DFT results

| Formula | Symmetry | Case | Functional | Remark | Result | expt. |
|---|---|---|---|---|---|---|
| SmTaO4 | Cmc21 | - | r2SCAN meta-GGA | without LO-TO splitting | ω_max(Γ) 848 1/cm | - |
| Hg3As2S6 | No. 147 | - | r2SCAN+rVV10 | - | K0 14 GPa | - |
| In3AlO6 | No. 148 | - | HSE06 hybrid DFT | - | calculated lowest direct bandgap 3.49 eV | - |
| Sb2Te3 | Pnma | temperature: 600, bands: hse06, doping: 19 | Boltzmann transport at a constant relaxation time (r2SCAN's bands fitted to HSE06's, with spin-orbit coupling) | - | n-type Seebeck coefficient S (10¹⁹ cm⁻³, 600 K, CRTA) -299 μV/K; transport effective mass at an electron density of 10¹⁹ cm⁻³ and 600 K 0.26 m0; electron Fermi-surface complexity factor (carrier density 10¹⁹ cm⁻³, T = 600 K) 2.8; n-type PF_max (600 K, τ = 10 fs) 14.2 μW/(cm K²); maximum n-type power factor along the best axis at 600 K (τ = 10 fs) 29.9 μW/(cm K²); ratio of the maximum n-type power factor along the best axis to the worst-axis power factor at the same carrier concentration and 600 K 7.0 | - |
| Co17Al15 | Fm-3m | gap: HSE06, wavelength: 248, period: 100, width: 30, height: 180 | Meep, on r2SCAN | - | wire-grid extinction ratio (ER) at λ = 248 nm 55.0 dB; TM transmittance of the wire-grid polarizer at 248 nm 33 % | - |
| cristobalite-type BPO4 | I-4 | temperature: 300, mass of: B, mass: 31.0 | Boltzmann equation in r2SCAN, with B's mass set to 31 | - | orientation-averaged phonon thermal conductivity at 300 K from the Boltzmann transport equation using r²SCAN and a modified mass for one element 52.18 W/(m K); lattice thermal conductivity along the most conductive direction at 300 K (BTE, r2SCAN, atomic mass of one element changed) 55.58 W/(m K); lowest directional κL at 300 K (r2SCAN, phonon BTE, mass of one element altered) 45.36 W/(m K); lattice thermal conductivity anisotropy κ_max/κ_min at 300 K with one element's mass changed (BTE, r2SCAN) 1.23; mean phonon thermal conductivity of the isotopically pure crystal at 300 K from the Boltzmann transport equation in r2SCAN, with the mass of one element altered 53.14 W/(m K); average phonon linewidth-to-frequency ratio at 300 K from the r2SCAN Boltzmann transport equation with the mass of one element modified 0.70 % | - |
| AgScSe2 | Fd-3m | - | r2SCAN meta-GGA | - | ρ 5.87 g cm⁻³; decomposition energy (negative if stable) 39 meV atom⁻¹; crystal binding energy relative to isolated atoms 4.23 eV per atom | AgScSe2 (orthorhombic, AgErSe2 type, P212121): density 5.33 g/cm³ (X-ray density) |
| α-gallium oxide | No. 167 | temperature: 300, bands: hse06, carriers: electrons, doping: 19 | AMSET (r2SCAN's bands fitted to HSE06's, with spin-orbit coupling) | - | n-type carrier mobility at 300 K computed with AMSET 340 cm²/Vs; AMSET electron mobility along the second-best axis at 300 K 347 cm²/Vs; POP share of the total electron scattering rate at 300 K (pure crystal) 93 %; electron POP scattering rate at 300 K (undoped crystal) 18.3 per ps; electron mobility at n = 10¹⁹ cm⁻³ and 300 K (AMSET) 203 cm²/Vs; n-type electrical conductivity from AMSET at a carrier density of 10¹⁹ cm⁻³ and T = 300 K 325 S/cm | Ga2O3 (α (corundum), R-3c): electron mobility 31.5 cm²/(V s) (Si-doped, 1e18-1e19 cm-3, Mist-CVD film) |
| (0001)-oriented titanium diselenide surface | No. 166 | - | r2SCAN+D4 | - | E_surf 0.1 J/m² | - |
| CsNaBi | No. 139 | - | r2SCAN meta-GGA | - | K0 13 GPa | - |
| Tl6Ti2O6S | No. 59 | - | r2SCAN+rVV10 | - | ρ 7.32 g cm⁻³; decomposition energy (negative if stable) 29 meV atom⁻¹; crystal binding energy relative to isolated atoms 4.67 eV per atom | - |
| Na2N | No. 71 | - | optB86b-vdW | - | calculated bandgap energy 0.0 eV | - |
| CoNi4Be8 | No. 121 | - | r2SCAN meta-GGA | - | K0 167 GPa | - |
| C2Te | No. 166 | - | r2SCAN+rVV10 | - | ρ 4.53 g cm⁻³; crystal binding energy relative to isolated atoms 5.93 eV per atom; electronic DOS g(EF) 0.004 per eV per atom | - |
| Ni4Be4P | No. 160 | - | r2SCAN meta-GGA | - | rigidity modulus 94.9 GPa; modulus of elasticity 242 GPa | - |
| Zr5C4O | No. 166 | - | phonons alone in r2SCAN, at 300 K | - | electron MFP at 300 K (r²SCAN, incl. SOC correction if any) 2.6 nm; intrinsic (phonon-limited) resistivity ρe-ph at T = 300 K (r²SCAN plus SOC correction, if any) 64.26 μΩ cm | - |
| GeN | Cmc21 | - | r2SCAN meta-GGA | - | rigidity modulus 68 GPa; modulus of elasticity 173 GPa | - |
| TaRu2 | No. 62 | spin-orbit: if heavy | the Boltzmann equation for a metal (r2SCAN, scaled by Ziman's formula, with PBEsol's spin-orbit correction) | - | phonon contribution to the resistivity at 77 K from Ziman's formula with the r2SCAN functional and any spin-orbit coupling (SOC) correction 6.14 μΩ cm | - |
| TiCoB | P-62m | (11-21) surface, no spin | r2SCAN meta-GGA | - | E_surf 2.9 J/m² | - |
| MgTi3N4 | No. 65 | spin-orbit: if heavy | r2SCAN meta-GGA | - | minimum over directions of the phonon-limited resistivity ρ at 300 K (r2SCAN, with SOC correction if any) 29.18 μΩ cm; ratio of worst-direction to best-direction resistivity in r2SCAN, after any SOC correction 1.01; phonon contribution to the resistivity at 77 K from Ziman's formula with the r2SCAN functional and any spin-orbit coupling (SOC) correction 2.59 μΩ cm; relative temperature coefficient of the electron-phonon resistivity, d(ln ρ)/dT, at 300 K 0.437 % per K; electron Drude lifetime τD at T = 300 K from r2SCAN, with spin–orbit correction if any 6.4 fs; Drude plasma frequency from r2SCAN, SOC-corrected where applicable 5.11 eV | - |
| Cd2Se7O16 | No. 1 | - | HSE06 hybrid DFT | - | calculated lowest direct bandgap 4.56 eV; calculated band gap including spin-orbit coupling 4.51 eV | - |
| Na5C4S2 | Cmcm | - | r2SCAN meta-GGA | - | ρ 1.97 g cm⁻³; decomposition energy (negative if stable) 49 meV atom⁻¹; crystal binding energy relative to isolated atoms 4.45 eV per atom; electronic DOS g(EF) 0.13 per eV per atom | - |
| Ba3Ru4O12 | Im-3m | - | r2SCAN meta-GGA | - | volume per atom 13 A^3/atom | - |
| Dy9S8F11 | No. 44 | - | r2SCAN+rVV10 with independent particles and HSE06's gap, at long wavelengths | - | independent-particle birefringence Δn in the long-wavelength limit 0.178; n(0) (IPA) 2.27 | - |